Calculated properties

GGA-PBEsol gives InAlBaPo<sub>4</sub> (P422) an enthalpy of formation of -0.58 eV atom⁻¹. GGA-PBEsol predicts that In<sub>3</sub>YB<sub>4</sub>O<sub>12</sub> (R32) (16 GPa) has an electron band mass of 0.51 m_e. SCAN+rVV10 predicts that D019 trititanium aluminide (+5.4% [1-100]/[0001] shear strain) has a ΔE vs. the undeformed cell of 9.904 meV/atom and a τ of 3.496 GPa. MACE-MPA-0 (machine-learned potential) gives SnCr<sub>3</sub> (Pm-3n) (remark: without LO-TO splitting) an ω<sub>max</sub>(Γ) of 224 1/cm. AM05 predicts that Sn<sub>2</sub>Zn<sub>2</sub>Y (P4/nmm) has a N(E) within ~0.2 eV of E<sub>F</sub> of 0.481 states/eV per atom. M11 predicts that lithium orthoantimonate (I4/mmm) has a calculated band gap of 9.10 eV. r²SCAN+D3(BJ)-ATM gives ordered Zr<sub>0.5</sub>Ti<sub>1.5</sub>B (P-1) ((100) in-plane biaxial strain of +0.75%) a V/N of 14.0 Å³ per atom. SevenNet-0 (machine-learned potential) predicts that Ge<sub>2</sub>C (C222<sub>1</sub>) (remark: doubtful: it relaxed to a cell whose proportions differ from the given one's by over 8%) has a V/N of 15.7 Å³ per atom. MACE-MPA-0 (machine-learned potential) predicts that Mg<sub>4</sub>SrGe<sub>3</sub> (P4/mmm) has a Voigt–Reuss–Hill shear modulus of 28.59 GPa, a Young's modulus (Voigt–Reuss–Hill average) of 71.22 GPa, a C11 of 92.00 GPa, a C12 of 16.91 GPa, a C13 of 30.01 GPa and a C33 of 81.83 GPa. BEEF-vdW gives Sn<sub>4</sub>Ni<sub>5</sub>Co<sub>3</sub> (P3m1) a N(E) within ~0.4 eV of E<sub>F</sub> of 0.836 states/eV per atom, a spin polarization near the Fermi level of -35.21 % and a largest atomic spin magnetic moment of 1.210 μ_B. HSE predicts that K4TlInCl6 (C2/m) (+1% biaxial strain in the (010) plane) has a calculated direct gap E<sub>g</sub>,dir of 4.365 eV, a ΔE vs. the undeformed cell of 0.597 meV/atom and an avg. in-plane stress (+ = tension) of 0.288 GPa. GGA-PBEsol predicts that SiO2 (Fd-3m) (+1.5% uniaxial strain along [111]) has a ΔE vs. the undeformed cell of 2.298 meV/atom and a stress along the uniaxial loading direction (positive for tension) of 3.073 GPa. GGA-PBEsol gives ZrNb2VN4 (P2/m) (spins alternating (100) planes) (remark: doubtful: differences from other cells or methods may come from unequal k-meshes, smearings or other settings) a total energy referenced to the ferromagnetically initialised calculation of -8.80 meV per V atom. TASK gives CrFrS<sub>2</sub> (R-3m) (all spins aligned parallel) a total magnetic moment per atom of 0.75 Bohr magnetons per atom. rMGGAC predicts that Y4Sb3S (Pmm2) has a N(E) within ~0.2 eV of E<sub>F</sub> of 0.341 states/eV per atom. SOGGA gives BaAgZn6 (P4/mmm) a N(E) within ~0.2 eV of E<sub>F</sub> of 0.501 states/eV per atom. r²SCAN gives ZnNi<sub>4</sub>Sc (F-43m) ((001) in-plane biaxial strain of +0.75%) a V/N of 12.5 Å³ per atom. GGA-PBEsol predicts that SnAgPd (P4mm) (4 GPa) has a V/N of 17.2 Å³ per atom. GGA-PBEsol gives Cu<sub>4</sub>AgRu<sub>3</sub> (Cm) a N(E) within ~0.2 eV of E<sub>F</sub> of 0.783 states/eV per atom. N12 predicts that PdCoSrO<sub>6</sub> (P312) has a N(E) within ~0.2 eV of E<sub>F</sub> of 0.570 states/eV per atom, a spin polarization near the Fermi level of -91.61 % and a largest atomic spin magnetic moment of 0.964 μ_B. HSE predicts that In3AsSb2 (P-3m1) (P3m1 order with 17% unlike pairs) (remark: doubtful: a label or description may not fit the structure that was computed) has a N(E) within ~0.4 eV of E<sub>F</sub> of 0.428 states/eV per atom. r²SCAN gives InB<sub>3</sub>N<sub>2</sub>As<sub>2</sub> (Cm) (3 GPa) a V/N of 12.9 Å³ per atom. PBEsol+DMFT predicts that Cu<sub>3</sub>CoSc<sub>4</sub> (P4/mmm) (-3.6% (001) biaxial strain, out-of-plane dimension fixed) has a largest long-lived d-shell local moment in the paramagnetic state of 0.232 μ_B, a largest instantaneous d-shell moment m<sub>inst</sub> of 1.395 μ_B and a m*/m<sub>band</sub> of 1.149. PBEsol+DMFT gives TaTiO<sub>4</sub> (P2<sub>1</sub>2<sub>1</sub>2) a largest long-lived d-shell local moment in the paramagnetic state of 0.817 μ_B and a largest instantaneous d-shell moment m<sub>inst</sub> of 1.339 μ_B.